Computed values

formula, symmetry, theory, result
monoclinic Na2MgIrO4, P2/m, r2SCAN meta-GGA, Im ε_inter at ħω = 3 eV 1.2; Im ε_inter at ħω = 5 eV 1.1
tetragonal SrYIn2, P4/mmm, r2SCAN meta-GGA, Im ε_inter at ħω = 0.5 eV 14; Im ε_inter at ħω = 0.75 eV 24; Im ε_inter at ħω = 1 eV 21; Im ε_inter at ħω = 1.25 eV 20; Im ε_inter at ħω = 1.5 eV 22; Im ε_inter at ħω = 2 eV 26
La5PdGe2, Pbam, r2SCAN meta-GGA, Im ε_inter at ħω = 3 eV 11; Im ε_inter at ħω = 5 eV 8.7
tetragonal Ca2Pd3Sb4, I4/mmm, r2SCAN meta-GGA, Im ε_inter at ħω = 3 eV 8.0; Im ε_inter at ħω = 5 eV 6.5
monoclinic AgNiS4, P2/c, r2SCAN meta-GGA, Im ε_inter at ħω = 0.5 eV 20; Im ε_inter at ħω = 0.75 eV 7.1; Im ε_inter at ħω = 1 eV 4.5; Im ε_inter at ħω = 1.25 eV 4.8; Im ε_inter at ħω = 1.5 eV 8.4; Im ε_inter at ħω = 2 eV 8.9
La3Ni2Sn2, Immm, r2SCAN meta-GGA, Im ε_inter at ħω = 3 eV 11; Im ε_inter at ħω = 5 eV 7.3
tetragonal Rh4BeSi2, P4/mmm, r2SCAN meta-GGA, Im ε_inter at ħω = 0.5 eV 20; Im ε_inter at ħω = 0.75 eV 14; Im ε_inter at ħω = 1 eV 15; Im ε_inter at ħω = 1.25 eV 14; Im ε_inter at ħω = 1.5 eV 13; Im ε_inter at ħω = 2 eV 14
cubic Ba3BiO, Pm-3m, r2SCAN+rVV10, Im ε_inter at ħω = 0.5 eV 18; Im ε_inter at ħω = 0.75 eV 14; Im ε_inter at ħω = 1 eV 8.9; Im ε_inter at ħω = 1.25 eV 3.8; Im ε_inter at ħω = 1.5 eV 1.2; Im ε_inter at ħω = 2 eV 1.2
Au4GaGe, P4/mmm, r2SCAN meta-GGA, Im ε_inter at ħω = 3 eV 8.0; Im ε_inter at ħω = 5 eV 5.0
HfFe2P2, P-3m1, r2SCAN meta-GGA, Im ε_inter at ħω = 0.5 eV 52; Im ε_inter at ħω = 0.75 eV 39; Im ε_inter at ħω = 1 eV 30; Im ε_inter at ħω = 1.25 eV 26; Im ε_inter at ħω = 1.5 eV 26; Im ε_inter at ħω = 2 eV 15
monoclinic YPd8In2, C2/m, r2SCAN meta-GGA, Im ε_inter at ħω = 0.5 eV 85; Im ε_inter at ħω = 0.75 eV 55; Im ε_inter at ħω = 1 eV 37; Im ε_inter at ħω = 1.25 eV 26; Im ε_inter at ħω = 1.5 eV 21; Im ε_inter at ħω = 2 eV 17
cubic BaCaInGa, F-43m, r2SCAN meta-GGA, Im ε_inter at ħω = 3 eV 5.0; Im ε_inter at ħω = 5 eV 4.1
cubic IrPdZnGa, F-43m, r2SCAN meta-GGA, Im ε_inter at ħω = 0.5 eV 46; Im ε_inter at ħω = 0.75 eV 29; Im ε_inter at ħω = 1 eV 20; Im ε_inter at ħω = 1.25 eV 16; Im ε_inter at ħω = 1.5 eV 15; Im ε_inter at ħω = 2 eV 13
Y4Sb3Te, Pmmm, r2SCAN+rVV10, Im ε_inter at ħω = 3 eV 10; Im ε_inter at ħω = 5 eV 10
tetragonal TaNb14In, P4/mmm, r2SCAN meta-GGA, Im ε_inter at ħω = 3 eV 18; Im ε_inter at ħω = 5 eV 17
monoclinic La3Ir2Si4, C2/m, r2SCAN meta-GGA, Im ε_inter at ħω = 3 eV 13; Im ε_inter at ħω = 5 eV 9.5
HfTa3Ga2, Fmm2, r2SCAN meta-GGA, Im ε_inter at ħω = 0.5 eV 37; Im ε_inter at ħω = 0.75 eV 29; Im ε_inter at ħω = 1 eV 31; Im ε_inter at ħω = 1.25 eV 26; Im ε_inter at ħω = 1.5 eV 25; Im ε_inter at ħω = 2 eV 21
tetragonal AgGa2S4, P-42m, r2SCAN meta-GGA, Im ε_inter at ħω = 0.5 eV 5.3; Im ε_inter at ħω = 0.75 eV 3.1; Im ε_inter at ħω = 1 eV 2.4; Im ε_inter at ħω = 1.25 eV 1.6; Im ε_inter at ħω = 1.5 eV 1.2; Im ε_inter at ħω = 2 eV 1.6
La2ScAl, P21/m, r2SCAN meta-GGA, Im ε_inter at ħω = 3 eV 13; Im ε_inter at ħω = 5 eV 4.6
Pt5Zn4Ga, P4/mmm, r2SCAN meta-GGA, Im ε_inter at ħω = 0.5 eV 32; Im ε_inter at ħω = 0.75 eV 17; Im ε_inter at ħω = 1 eV 13; Im ε_inter at ħω = 1.25 eV 16; Im ε_inter at ħω = 1.5 eV 13; Im ε_inter at ħω = 2 eV 12
orthorhombic Pd2PtSn2, Cmc2_1, r2SCAN meta-GGA, Im ε_inter at ħω = 3 eV 11; Im ε_inter at ħω = 5 eV 8.2
tetragonal NdGa2Al2, I4/mmm, r2SCAN meta-GGA, Im ε_inter at ħω = 0.5 eV 44; Im ε_inter at ħω = 0.75 eV 32; Im ε_inter at ħω = 1 eV 33; Im ε_inter at ħω = 1.25 eV 39; Im ε_inter at ħω = 1.5 eV 31; Im ε_inter at ħω = 2 eV 25
Au2AgGe, P4/mmm, r2SCAN meta-GGA, Im ε_inter at ħω = 3 eV 13; Im ε_inter at ħω = 5 eV 5.9
Mg3ZrCu8, P3m1, r2SCAN meta-GGA, Im ε_inter at ħω = 0.5 eV 148; Im ε_inter at ħω = 0.75 eV 82; Im ε_inter at ħω = 1 eV 61; Im ε_inter at ħω = 1.25 eV 40; Im ε_inter at ħω = 1.5 eV 26; Im ε_inter at ħω = 2 eV 18
monoclinic Au2Bi3, P2_1/m, r2SCAN+rVV10, Im ε_inter at ħω = 3 eV 11; Im ε_inter at ħω = 5 eV 5.1
orthorhombic VIr3, Pmmn, r2SCAN meta-GGA, Im ε_inter at ħω = 3 eV 37; Im ε_inter at ħω = 5 eV 10
tetragonal Fe6Ge2N, P4/mmm, r2SCAN meta-GGA, Im ε_inter at ħω = 3 eV 14; Im ε_inter at ħω = 5 eV 8.8
LaMgAg2, Fm-3m, r2SCAN meta-GGA, Im ε_inter at ħω = 0.5 eV 32; Im ε_inter at ħω = 0.75 eV 29; Im ε_inter at ħω = 1 eV 25; Im ε_inter at ħω = 1.25 eV 18; Im ε_inter at ħω = 1.5 eV 19; Im ε_inter at ħω = 2 eV 13
Hf2TiIn, I4/mmm, r2SCAN meta-GGA, Im ε_inter at ħω = 3 eV 14; Im ε_inter at ħω = 5 eV 7.1
trigonal PtTeS, P3m1, r2SCAN+rVV10, Im ε_inter at ħω = 3 eV 15; Im ε_inter at ħω = 5 eV 6.8
trigonal Hf3TiSb2P2, P3m1, r2SCAN meta-GGA, Im ε_inter at ħω = 3 eV 17; Im ε_inter at ħω = 5 eV 8.9
tetragonal MgRuIn4, I4/mcm, r2SCAN meta-GGA, Im ε_inter at ħω = 3 eV 22; Im ε_inter at ħω = 5 eV 6.6